Simulation summary

According to DD-r2SCAN, Li on Al's site in wurtzite AlN (P63mc) (net spin 2 μB at charge 0 and 1 μB at charge -1) (remark: such values missed their lab check) has an emission width at 0 K (electron capture at charge 0) of 0.53 eV and an emission width at 0 K (hole capture at charge -1) of 0.51 eV.